First-principles data

Task: estimate the r²SCAN result for a (0001) film of Fe2Co2Ge (about 12 Å thick (on the ordered crystal's own axes), with Mn for the outermost Fe).
Answer: N(E) within ~0.2 eV of EF 0.642 states/eV per atom, spin polarisation in the vicinity of the Fermi level -25.78 % and highest spin moment of any atom 3.955 Bohr magnetons

Task: estimate the WC result for Y3MnAl3SiGe (P-6).
Answer: net magnetization 0.19 μ_B/atom

Q: What does r²SCAN give for AuCu₂Mg₃Y₃ (P31m)?
A: The lattice parameter along the a axis is 7.471 Å and the unit cell dimension c is 4.064 Å.

Q: What does GGA-PBEsol give for a (001) slab of BiLuO₄ (P2₁/c) (7.6 Å thick film)?
A: The ionization potential is 6.19 eV.

Q: What does PBEsol+DMFT give for FePdPt₃ (P1̄)?
A: The calculated bandgap energy is 0.00 eV.

Task: estimate the r²SCAN result for AgBaNaSe₄Sn (I4̄).
Answer: effective mass of electrons 0.26 m_e

Q: What does r2SCAN+D3(BJ) give for the (100) surface of Cs2TlVSe4 (I-42m) (4.2 Å film)?
A: The ionization potential is 5.25 eV.

Q: What does TM give for a neutral In vacancy in Ca₄InSb (P4/mmm) (24 atoms per supercell)?
A: The N(E) within ~0.4 eV of EF is 0.550 states/eV per atom.

Q: What does B1WC give for a neutral K vacancy (next to 6 Bi and 8 K) in AuBi₂K₅ (R3̄m) (32 atoms per supercell) (remark: doubtful)?
A: The calculated maximum bandgap in the neighbourhood of the Fermi energy is 0.532 eV and the total spin moment per cell is 1 Bohr magnetons.

Q: What does GGA-PBEsol give for Zn substituting for Ga (site 2 of 3) in InGa6P7 (P1) (1 in 12) (remark: doubtful)?
A: The substitution energy is 0.88 eV.

Task: estimate the GGA-PBEsol result for Co₄Fe₃Ni (P4̄m2).
Answer: lattice parameter along the a axis 3.453 Å, unit cell dimension c 7.205 Å, crystallographic density Dx 8.931 g/cm3, mean NN distance 2.441 Å and mean nearest-neighbour (NN) distance of iron for a coordination number of 12 2.485 Å

Task: estimate the r2SCAN+rVV10 result for the (010) surface of Ni7Al3 (C2/m) (5.4 Å film).
Answer: N(E) within ~0.2 eV of EF 0.863 states/eV per atom

Q: What does HSE06+D3(BJ) give for Ti3S4Te2 (C2/m)?
A: The calculated bandgap energy is 0.00 eV.

Q: What does HSE give for a neutral Cd interstitial in CdZn3O4 (P21) (32-atom cell, from the pure elements) (remark: doubtful: it includes the strain energy of another functional's geometry)?
A: The defect formation enthalpy ΔHf is 2.67 eV.

Q: What does r2SCAN+SOC give for a (010) slab of AgAl₂SiSr (Imm2) (8.8 Å thick film)?
A: The surface energy per unit area is 0.93 J m⁻².

Q: What does GGA-PBEsol give for Mg2GaAl3O8 (R3m)?
A: The strong-absorption edge at α = 10 × 10⁴ cm⁻¹ is 4.966 eV, the optical reflectance for 589 nm light is 9.106 %, the index of refraction n for 589 nm light is 1.864, the 589 nm extinction coefficient is 0.000, the index of refraction n for 193 nm light is 2.042 and the 193 nm extinction coefficient is 0.294.

Task: estimate the r²SCAN result for chalcopyrite As₂CdGe.
Answer: calculated HOMO-LUMO gap 0.077 eV

Task: estimate the r2SCAN+rVV10 result for a 2D form of MoTe₄W (Cmm2) (2-layer).
Answer: mean NN distance 2.720 Å, geometric thickness (center to center of the outermost atoms) 10.87 Å and mean layer spacing 7.278 Å

Q: What does N12-SX give for the (100) surface of GaAl4P4As (Imm2) (7.8 Å film) (remark: doubtful: it includes the strain energy of another functional's geometry)?
A: The surface energy per unit area is 0.92 J m⁻².

Task: estimate the vdW-DF2 result for a 2D form of BrOYb (P4/nmm) (2-layer).
Answer: cleavage energy 0.24 J m⁻²

Task: estimate the r2SCAN+SOC result for the neutral Zn self-interstitial in GeSb₄Zn₃ (I4̄2m) (32-atom cell, μi = μi(pure element)) (remark: doubtful: it includes the strain energy of another functional's geometry).
Answer: defect formation enthalpy ΔHf -0.20 eV

Q: What does r²SCAN give for AgLaMo₂O₈ (I4̄)?
A: The volume per atom is 13.9 A^3/atom.

Q: What does r²SCAN give for a (001)-cut slab of HfRh₃Zr₂ (thickness t ≈ 15 Å (ordered-cell indices), Ir substitution at the outermost Rh sites)?
A: The N(E) within ~0.2 eV of EF is 0.389 states/eV per atom.

Task: estimate the DFT-LDA result for CoNiPt₂ (P4/mmm).
Answer: net magnetization 0.84 μ_B/atom

Task: estimate the GGA-PBEsol result for a Sb atom occupying a Si lattice site in Ag₄O₄Si (P4₂/n) (substitution level 1/4).
Answer: calculated maximum bandgap in the neighbourhood of the Fermi energy 0.632 eV and calculated HOMO-LUMO gap 0.000 eV

Q: What does DFT-LDA give for a (100) slab of Cd₅S₃Se₂ (Immm) (5.8 Å thick film)?
A: The N(E) within ~0.2 eV of EF is 0.420 states/eV per atom.

Task: estimate the GGA-PBEsol result for a neutral Pd vacancy (site 2 of 2) in PtPd4Se8 (R-3m) (52-atom cell, from the pure elements).
Answer: defect formation enthalpy ΔHf 2.52 eV

Q: What does HSE give for Ga3AlPSb3 (P3m1)?
A: The calculated bandgap energy is 0.46 eV.

Task: estimate the optB88-vdW result for a Sn atom occupying a Ga lattice site in GaIr₃Sc₂ (P3̄m1) (substitution level 1/6).
Answer: N(E) within ~0.4 eV of EF 0.429 states/eV per atom

Q: What does MS0 give for a 2D form of Ga₂SeTe (C2/m) (2-layer)?
A: The ionization potential is 5.35 eV.

Q: What does SOGGA give for a (110) slab of NiTaTi₂ (P4/mmm) (6.3 Å thick film)?
A: The surface energy per unit area is 2.40 J m⁻².

Task: estimate the PET-OMat-S (machine-learned potential) result for the (11-20) surface of Mg4IrPtAl2 (P-6m2) (4.3 Å film).
Answer: surface energy per unit area 1.09 J m⁻²